First-principles data

PET-MAD-S 1.6+D3(BJ) (machine-learned potential) run on wurtzite GaN, +1% (0001) biaxial strain, out-of-plane dimension fixed finished: strain energy E_s = 3.309 meV/atom, average in-plane stress (tensile positive) = 4.613 GPa
r2SCAN run on monoclinic NiRuSi₂ in P2₁ (remark: doubtful: it includes the strain energy of another functional's geometry) finished: ΔE_f = -0.6 eV/atom
PBEsol run on monoclinic ordered Rb₀.₄K₀.₆Cl in C2/m, +2.4% (010) biaxial strain, out-of-plane dimension fixed finished: conduction-band effective mass = 0.38 mₑ
LAK run on monoclinic Ir₃TiO₈ in C2/m, at p = 10 GPa finished: density of states N(E) averaged over approximately E_F ± 0.4 eV = 0.387 states/eV per atom